Simulation summary

DFT-PBEsol run on trigonal CsAu3Se2 (P-3m1), in the unit cell of CsAu3S2 finished: harmonic mean of the directional hole effective masses = 0.370 m0, G_H = 7.86 GPa, VRH Young's modulus = 20.49 GPa, elastic stiffness constant C11 = 35.04 GPa, elastic stiffness constant C12 = 14.51 GPa
DFT-PBEsol run on monoclinic InAlO3 (Cm) (remark: doubtful) finished: harmonic mean of the directional hole effective masses = 3.070 m0
DFT-PBEsol run on rhombohedral Ge7Si5 (R3) (remark: doubtful: the gap is so narrow that the bands may be inverted) finished: harmonic mean of the directional hole effective masses = 0.147 m0
DFT-PBE run on trigonal Ge2As2Te5 (P-3m1) finished: harmonic mean of the directional hole effective masses = 0.068 m0
DFT-PBE run on orthorhombic PZT 50/50 (Amm2), uniaxial strain ε = +1% along [010] (remark: doubtful) finished: harmonic mean of the directional hole effective masses = 0.618 m0
DFT-PBEsol run on rhombohedral scandium aluminate (R3m) finished: harmonic mean of the directional hole effective masses = 0.865 m0
AM05 run on trigonal Cu2ScAlO4 (P-3m1) (remark: doubtful) finished: harmonic mean of the directional hole effective masses = 2.055 m0
DFT-PBEsol run on CuAlTe2, sheet, +3% uniaxial strain in its plane, at right angles to a shortest lattice vector (remark: doubtful) finished: harmonic mean of the directional hole effective masses = 0.368 m0
PBE+D3(BJ) run on trigonal HfSn2S5Se (P3m1) finished: harmonic mean of the directional hole effective masses = 0.527 m0
DFT-r2SCAN run on sphalerite (zinc sulfide), biaxially strained by -2.4% in the (001) plane finished: harmonic mean of the directional hole effective masses = 0.394 m0; vs lab value: unstrained ZnS (zincblende, F-43m): hole mass 0.59 m_e (300 K)
DFT-PBEsol run on monoclinic TaVO5 (P21/m) finished: harmonic mean of the directional hole effective masses = 2.462 m0
DFT-r2SCAN run on rhombohedral bismuth ferrite (R3m) finished: harmonic mean of the directional hole effective masses = 1.108 m0, max. atomic spin moment m_s = 3.958 Bohr magnetons; vs lab value: BiFeO3 (R3c): ordered moment 3.75 μB (for Fe)
optB88-vdW run on rhombohedral InGaAl2O6 (R3) finished: harmonic mean of the directional hole effective masses = 1.809 m0
DFT-PBEsol run on Lu2Si2O7 (C2/m), -1% biaxial strain in the (010) plane finished: harmonic mean of the directional hole effective masses = 2.774 m0, strain energy E_s = 2.219 meV/atom, average in-plane stress (tensile positive) = -2.593 GPa
DFT (LDA) run on monoclinic SnSSe (Cc), uniaxial strain ε = -0.8% along [010] (remark: doubtful) finished: harmonic mean of the directional hole effective masses = 0.490 m0
GLLB-SC run on InAl3As4 (P-43m) finished: harmonic mean of the directional hole effective masses = 0.245 m0
GFN1-xTB (tight binding) run on cubic carbon (Fd-3m) finished: harmonic mean of the directional hole effective masses = 0.427 m0; vs lab value: hole mass 1.1 m_e (diamond, 300 K)
DFT (LDA) run on monoclinic InGa5N6 (Cm), uniaxial strain ε = +3% along [001] finished: harmonic mean of the directional hole effective masses = 0.417 m0, strain energy E_s = 10.46 meV/atom, uniaxial stress (tension positive) = 9.510 GPa
DFT-PBEsol run on Ba2In2O5 (Ima2), -1% uniaxial strain along [100] (remark: doubtful) finished: harmonic mean of the directional hole effective masses = 0.728 m0
vdW-DF-cx run on rhombohedral NaLiTaNbO6 (R3) finished: harmonic mean of the directional hole effective masses = 2.314 m0
DFT (LDA) run on rhombohedral MoAsF (R3m), uniaxial strain ε = +0.75% along [1-100] (remark: doubtful) finished: harmonic mean of the directional hole effective masses = 1.647 m0
vdW-DF2 run on anatase titanium dioxide finished: harmonic mean of the directional hole effective masses = 1.521 m0; vs lab value: hole mass 0.8 m_e (anatase)
DFT (LDA) run on alpha-gallium oxide finished: harmonic mean of the directional hole effective masses = 1.354 m0
optB88-vdW run on rhombohedral AgYF2I2 (R3m) finished: harmonic mean of the directional hole effective masses = 0.725 m0